When oxygen-site fluorine complexed with silicon-site phosphorus in ZrSiO₄ (I4₁/amd, #141) (charge +1, spin 1/2, about Cs symmetry, nucleus: Zr with 7 O at 2.11 to 2.27 Å and 1 F at 2.23 Å, 3.53 Å from the atom with the most spin) is calculated with HSE06 (remark: this charge is never the stable one; the isotropic part is numerically unsure by about 3 MHz; the isotropic part lacks core polarization), the smallest-magnitude principal value of the ⁹¹Zr hyperfine tensor is -7.76 MHz, the ⁹¹Zr principal hyperfine coupling constant of intermediate magnitude is -7.92 MHz and the ⁹¹Zr hyperfine interaction tensor eigenvalue of greatest magnitude is -13.7 MHz. When Al(NMe2)3 adsorbed on Si(111), with one H on each top Si atom (coverage 0.87 per nm², intact) is calculated with HSE06-D3//r2SCAN+rVV10 (remark: not checked against measurements; counts from the monomer, though the vapour can be largely dimers), the adsorption energy E_ads (negative = exothermic) is -0.76 eV. We ran ωB97M-V without VV10//ωB97X-D3(BJ) on gaseous SbMe2(OSiMe3) (name: dimethyl(trimethylsiloxo)antimony) (remark: not checked against measurements) and found that its mean electronic polarisability at zero frequency is 19.9 Å3. When Rh(100) slab with an AlF adsorbate layer (1.16 nm² cell) is calculated with rev-vdW-DF2 (remark: not checked against measurements), the average adsorption energy per adsorbate at a coverage of 0.9 nm⁻² (negative if bound) is -3.61 eV, the average adsorption energy per adsorbate at a coverage of 3.4 nm⁻² (negative if bound) is -3.88 eV, the average adsorption energy per adsorbate at a coverage of 6.9 nm⁻² (negative if bound) is -3.88 eV, the average adsorption energy per adsorbate at a coverage of 8.6 nm⁻² (negative if bound) is -3.86 eV, the average adsorption energy per adsorbate at a coverage of 10.3 nm⁻² (negative if bound) is -3.83 eV and the average adsorption energy per adsorbate at a coverage of 11.2 nm⁻² (negative if bound) is -3.76 eV. We ran harmonic transition-state theory on optB88-vdW//rev-vdW-DF2 on the reaction Ru(CH2CHCHCH2)(PhEt)* + O* → Ru(cyclo[C(CHCH3)CHCHCHCHCH])(CH2CHCHCH2)* + OH* on Ru(0001) precovered with 5.0 O per nm² (1.59 nm² cell, PhEt: ethylbenzene) (remark: the same calculation in rev-vdW-DF2 missed its lab check on clean surfaces' barriers; a pose with a barely broken bond is lower; an adsorbed state may be short-lived; may be too fast, as any rise to the separated fragments isn't counted) and found that its log10 of the forward rate coefficient in s⁻¹ per surface site at 200 °C, for unit coverages of the reactants is 2.8, its log10 of the forward rate coefficient in s⁻¹ per surface site at 300 °C, for unit coverages of the reactants is 4.6 and its log10 of the forward rate coefficient in s⁻¹ per surface site at 400 °C, for unit coverages of the reactants is 5.8. We ran ωB97M-V//r2SCAN+rVV10 on the reaction Ti(HCOO)3* + F* + HCOOH(g) → Ti(HCOO)4* + HF(g) at a top Ti atom (originally bonded to 4 O and 2 F) on fluorinated anatase TiO₂(101), with 10.3 F per nm² (1.16 nm² cell) (remark: not checked against measurements) and found that its energy change on ligand uptake is 0.22 eV. When monoclinic (P21/c) Hf0.5Zr0.5O2 with N on 3.12% of the anion sites and compensating vacancies on 1.56% of the O sites (clamped to the polar phase's (111) plane at 0% biaxial strain, in its own lowest orientation, one quasi-random Hf16Zr16O61N2 cell) is calculated with LDA (remark: not checked against measurements; the monoclinic phase is strongly distorted), the direction-averaged clamped-strain static permittivity is 23.9, the out-of-plane static dielectric constant at constant strain, long axis about 55° and twofold axis about 55° off the film normal, the normal lying in its acute angle is 20.9, the orientationally averaged ε_∞ is 5.22, the smallest principal component of the clamped static dielectric tensor is 17.1, the intermediate principal clamped static permittivity ε^S is 22.9 and the highest principal static relative permittivity at constant strain is 31.8. When an In atom (bonded to 5 O at 2.04 to 2.32 Å; 3.1 Å from the defect's centre; 0.5 Å into the amorphous InGaZn4O7 from the interface) at an O vacancy (charge +2; 2.0 Å into the amorphous InGaZn4O7 from the interface) in a stack of a-HfO₂ on a-InGaZn₄O₇ is calculated with HSE06 ΔSCF (remark: atoms' shifts narrowly missed their lab check; one small model of the interface; includes a wider rearrangement of the stack; atoms move off their sites), the In 3d binding energy shift relative to the average inside the defect-free amorphous InGaZn₄O₇ is 0.58 eV. When an O atom (bonded to 2 In and 2 Ga; 2.72 Å from the defect) at an O vacancy holding one H (charge -1; as H on metal; the missing O was bonded to 2 In, 1 Ga and 1 Zn; nearest metals Zn at 1.8 Å, Ga at 2.0 Å, In at 2.2 Å, In at 2.6 Å and In at 3.3 Å) in amorphous In-Ga-Zn oxide (In:Ga:Zn = 3:2:1) is calculated with r2SCAN (remark: such values missed their lab check; a learned potential made the glass; it may ionize in a larger cell; metals trap two of the electrons, and in HSE06 such forms are almost never as stable as charge +1; includes a lasting rearrangement of the glass), the ¹⁷O quadrupolar coupling constant C_Q is -2.98 MHz and the η_Q is 0.71. When cleavage of SiH₄* into SiH₃* + H* on a TaSi₂(101̄2) slab terminated by Si and pre-covered by 3.9 N(CH₃)₂ per nm² (1.53 nm² cell) is calculated with optB88-vdW//rev-vdW-DF2 (remark: not checked against measurements; the layer rearranges into a higher form than its reference, and a lower one may exist; the surface itself rearranges), the Δ_rE for separately adsorbed species is -0.52 eV. We ran HSE06 on r2SCAN geometries on an O atom (neighbours In at 2.13 Å (which has 5 O), In at 2.14 Å (5 O), In at 2.29 Å (5 O), In at 2.29 Å (5 O); 2.79 Å from the defect) at an O vacancy (charge +2; the missing O was bonded to 3 In and 1 Zn; nearest metals In at 2.0 Å, Zn at 2.2 Å, In at 2.2 Å, In at 2.9 Å and Zn at 3.1 Å) in non-crystalline In–Ga–Zn oxide with [In]:[Ga]:[Zn] = 10:1:1 (remark: such values missed their lab check; a learned potential made the glass; includes a lasting rearrangement of the glass) and found that its ¹⁷O quadrupolar coupling constant C_Q is 2.47 MHz and its η_Q is 0.41. We ran transition-state theory with Eckart tunneling on PW6B95-D3(BJ)//ωB97X-D3(BJ) on the formation of Mo(N(CH₃)₂)3(SiHCl₂) and HN(CH₃)₂ from Mo(N(CH₃)₂)4 and SiH₂Cl₂ in the gas phase (remark: not checked against measurements; part of the path wasn't followed, so the barrier may be higher) and found that its common logarithm of the high-pressure limiting rate coefficient in cm³ molecule⁻¹ s⁻¹ at 100 °C is -27.4, its common logarithm of the high-pressure limiting rate coefficient in cm³ molecule⁻¹ s⁻¹ at 200 °C is -24.8, its common logarithm of the high-pressure limiting rate coefficient in cm³ molecule⁻¹ s⁻¹ at 300 °C is -23.0 and its common logarithm of the high-pressure limiting rate coefficient in cm³ molecule⁻¹ s⁻¹ at 400 °C is -21.8. When a neutral S atom on Si's site in adsorbate-free Si(001)-(2×1) strained biaxially by −3.0% in the surface plane (2.22 nm² cell) is calculated with RPBE//r2SCAN+rVV10 (remark: r2SCAN+rVV10 missed its lab check; may include the trapping of the dopant's carrier), the segregation energy to the first (top) atomic layer from the 9th (negative = energetically favored) is -2.92 eV, the ΔE_seg (L9 → L2), <0 favourable is -1.03 eV, the segregation energy to the 3rd atomic layer from the 9th, between the dimer rows (negative = energetically favored) is -0.14 eV and the ΔE_seg (L9 → L4, trough site between dimer rows), <0 favourable is -0.24 eV. We ran RPBE//r2SCAN+rVV10 on the reaction HI(g) → I(surface) + 1/2 H2(g) on initially bare 4H-SiC(112̄0) after adsorption of 3.7 I per nm² (1.07 nm² cell) (remark: r2SCAN+rVV10 missed its lab check on metals) and found that its mean energy change of the reaction on going from zero to this coverage is -0.91 eV. We ran HSE06 on silicon-site zinc in zinc blende Si₀.₅Ge₀.₅ (an ordered alloy, charge 0, spin 1, about C3v symmetry, nucleus: Zn with 4 Ge at 2.37 to 2.46 Å, part of the defect, 2.46 Å from the atom with the most spin) (remark: probably depends on the cell's size) and found that its net spin within the atom's Voronoi cell is 0.166 electrons, its spin-up minus spin-down s occupation in the atom's PAW sphere is -0.003 electrons, its local p-channel spin population (PAW-sphere projection) is 0.077 electrons and its d-orbital spin population in the atom's PAW sphere is 0.013 electrons. When cleavage of SiH₂I₂* into SiH₂I* + I* on a NbSi₂(101̄2) slab terminated by Si and pre-covered by 7.8 CH₃ per nm² (1.53 nm² cell) is calculated with rev-vdW-DF2 (remark: this method missed its lab check on clean surfaces' barriers; the surface itself rearranges; an adsorbed state may be short-lived; the saddle has no imaginary mode on a rigid slab; the layer rearranges into a higher form than its reference, and a lower one may exist; may include a further rebuilding of the surface; an earlier saddle may be higher), the E_a,rev (from separately adsorbed products) is 1.70 eV. When the reaction O-H* + AlHMe2 → O-AlMe2* + H2 (first ligand exchange) on hydroxylated α-Al₂O₃(0001) surface with 15.3 nm⁻² of bridging OH (1.37 nm² cell) is calculated with RPBE//r2SCAN+rVV10 (remark: not checked against measurements; other bonds change too), the reaction energy after byproduct desorption, relative to the separated reactants is -1.15 eV, the ΔE_rxn from separated reactants to products still adsorbed on the surface is -1.09 eV and the desorption energy of the gas-phase product is -0.05 eV. We ran rev-vdW-DF2//r2SCAN+rVV10 on the reaction Zr(OH)3* + F* → Zr vacancy + ZrF(OH)3(g) at a top Zr atom (originally bonded to 6 F; already out on the surface, 6.4 Å from its lattice site) on fluorine-terminated m-ZrO₂(1̄11) with a F surface density of 18.0 nm⁻² (in a rebuilt form of the surface, 1.33 nm² cell) (remark: not checked against measurements; a state may be metastable; includes a rearrangement of the surface; the surface has many rebuilt forms, and lower ones may exist; the surface is metastable, as it has a lower form) and found that its energy change on desorption of the etch product is 2.68 eV. When an O atom (bonded to 1 Ga and 3 Zn; to 1 Ga and 2 Zn without the defect; 2.84 Å from the defect) at interstitial H (charge -1; as a hydroxyl; nearest metals Zn at 2.3 Å, Zn at 2.4 Å, Zn at 2.6 Å, Ga at 2.6 Å and Zn at 2.6 Å) in amorphous Ga-Zn oxide (Ga:Zn = 1:5) is calculated with r2SCAN (remark: such values missed their lab check; a learned potential made the glass; metals trap two of the electrons, and in HSE06 such forms are almost never as stable as charge +1; includes a lasting rearrangement of the glass), the ¹⁷O quadrupolar coupling constant C_Q is 2.98 MHz and the η_Q is 0.46. When CuI (F4̄3m, #216) (in tension along [110], other stresses relaxed) is calculated with r2SCAN (remark: past the first instability in r2SCAN), the lateral strain in the [001] direction at 17.5% elongation is -13.5 %, the lateral strain in the [001] direction at 20% elongation is -15.6 %, the lateral strain in the [001] direction at 22.5% elongation is -17.7 % and the lateral strain in the [001] direction at 25% elongation is -19.6 %. When a Ga atom (bonded to 5 O; 3.03 Å from the defect) at interstitial H (charge +1; as a hydroxyl; nearest metals Ga at 2.6 Å, In at 2.7 Å, In at 2.7 Å, Ga at 3.0 Å and Zn at 3.4 Å) in non-crystalline InGaZnO₄ is calculated with HSE06 on r2SCAN geometries (remark: such values missed their lab check; a learned potential made the glass; includes a lasting rearrangement of the glass; the sign means little, as η is near 1), the nuclear quadrupole coupling constant C_Q of ⁷¹Ga is 14.5 MHz. We ran PBEsol ΔSCF on r2SCAN+rVV10 geometries on an N atom (in C6H20AlN3; bonded to 2 C and Al) of reacted Al(NMe2)3 (turned into C6H20AlN3 (with H2 from the slab, on O)) on α-quartz SiO2(0001) with 9.7 geminal silanols per nm² (coverage 0.70 per nm²) (remark: not checked against measurements; other products may be lower) and found that its N 1s core-electron binding energy shift (ΔCEBE) from N bonded to 2 C and Al in an isolated Al(NMe2)3 molecule is 0.38 eV. When (CH₃)₂NNH₂* → N(CH₃)₂* + NH₂* on CH₂CHCH₂-precovered Ir(111) (2.9 CH₂CHCH₂/nm²) (1.03 nm² cell) is calculated with harmonic transition-state theory on RPBE//rev-vdW-DF2 (remark: the layer rearranges into a higher form than its reference, and a lower one may exist; may be too fast, as any rise to the separated fragments isn't counted; the reactant is unbound in this method, so this means little), the log10 k_f(200 °C) in s⁻¹ is 9.1, the log10 k_f(300 °C) in s⁻¹ is 9.8 and the log10 k_f(400 °C) in s⁻¹ is 10.2. When 2H-WSe₂:Mn (P63/mmc, [Mn] = 6.7×10²⁰ cm⁻³, 4.17% of W sites) (bulk layered crystal, periodic array of neutral dopants, at the undoped r2SCAN+rVV10 lattice, site symmetry mm2, no spin-orbit coupling) is calculated with TASK on r2SCAN+rVV10 geometries (remark: not checked against measurements; another form is close in energy, and other methods may prefer it; the valence band edge is ill-defined), the doping-induced shift of the lowest level of the split valence band edge (majority spin) is -0.200 eV, the spectral weight w of the lowest-lying sublevel of the majority-spin valence-band edge is 63 %, the doping-induced valence-band-edge shift ΔE_v for the second-lowest split component (majority spin) is 0.288 eV, the 2nd-lowest E_v sublevel spectral weight (majority spin) is 21 %, the dopant-induced energy shift of the third-lowest component of the split VBM, majority-spin channel is 0.722 eV and the spectral weight of the third-lowest component of the split valence band edge, spin majority is 12 %. When migration of the Ag_Ni–V_Ni pair in fcc Ni (path: the lowest for long-range travel) is calculated with PBEsol, the activation energy for migration is 1.25 eV. When hafnium-site niobium complexed with oxygen-site sulfur in monoclinic HfO₂ (P2₁/c, #14) (charge 0, spin 1/2, on the O site with 3 Hf at a mean 2.08 Å, about C1 symmetry, nucleus: Nb with 6 O at 2.09 to 2.23 Å and 1 S at 2.31 Å, part of the defect and with the most spin) is calculated with DD-PBE0 on HSE06 geometries, the net spin within the atom's Voronoi cell is 0.744 electrons. We ran HSE06 on an O vacancy with added 2 H near the interface of amorphous Al2O3 on amorphous SiO2 (5.2 Å into the amorphous Al2O3 from interface 1) (remark: one site in one model) and found that its net magnetic moment (spin only) in charge state 0 is 0.00 Bohr magnetons. We ran HSE06-D3(BJ)//r2SCAN+rVV10 with a ωB97M-V cluster correction on the etch step (*N)2(*NH)Ge(NH2) + HCl(g) → (*N)2(*NH)GeCl + NH3(g) (HCl replacing NH2; Ge in place of the reacting Si atom) on β-Si₃N₄(0001) with surface group densities of 6.0 nm⁻² for NH₂ and 6.0 nm⁻² for NH (1.50 nm² cell) (remark: r2SCAN+rVV10 missed its lab check on barriers; a higher saddle may lie on the way; the saddle covers only a later part of the step) and found that its transition-state energy relative to the separated reactants is 0.34 eV. When Os substituting for Zr at the I2 intrinsic stacking fault on (0001) in Zr (P6₃/mmc, #194) is calculated with r2SCAN (remark: not checked against measurements; a lower structure may be missing; may be too low, as whole planes slid), the E_seg at the site nearest the fault plane, negative for binding is 0.063 eV and the segregation energy at the lowest-energy site near the fault (negative = bound) is -0.255 eV. We ran r2SCAN on an O atom (bonded to 4 Zn; 3.68 Å from the defect) at an O vacancy holding two H (charge +2; as one H on metal and a hydroxyl; the missing O was bonded to 4 In; nearest metals In at 2.2 Å, In at 2.2 Å, In at 2.5 Å, Zn at 3.0 Å and In at 3.1 Å) in non-crystalline In–Ga–Zn oxide with [In]:[Ga]:[Zn] = 2:1:3 (remark: not checked against measurements; a learned potential made the glass; includes a lasting rearrangement of the glass; without the cell's charged background, about 0.2 eV higher per unit of positive charge; with the core hole its sign may differ) and found that its initial-state O 1s core-level shift (CLS) from the mean O binding energy in the defect-free film is 0.14 eV and its initial-state O 1s core-level binding energy shift relative to the same atom in the defect-free structure is 0.12 eV. When InP(110) + 12.2 O/nm² (adsorbed on the bare surface) (1.47 nm² cell) is calculated with r2SCAN+rVV10 (remark: a rebuilt layer, which a real surface needn't reach), the mean q_Bader(O) for added O bonded to 1 In and 1 P is -1.50 e, the O–In bond length averaged over added O with 1 In and 1 P neighbours is 2.162 Å and the mean O–P distance for added O bonded to 1 In and 1 P is 1.525 Å. When an O atom (bonded to 2 In and 2 Zn; to 2 In and 3 Zn without the defect; 3.31 Å from the defect) at an O vacancy with one H 2.4 Å away (charge -1; as H on metal; the missing O was bonded to 2 In and 2 Zn; the metals nearest to the vacant site are In at 1.8 Å, Zn at 2.2 Å, In at 2.4 Å, Zn at 2.4 Å and Zn at 3.5 Å) in a-InZnO (In:Zn = 1:2) is calculated with HSE06 on r2SCAN geometries (remark: such values missed their lab check; a learned potential made the glass; it may ionize in a larger cell; metals trap two of the electrons, and in HSE06 such forms are almost never as stable as charge +1), the ¹⁷O quadrupolar coupling constant C_Q is 3.15 MHz.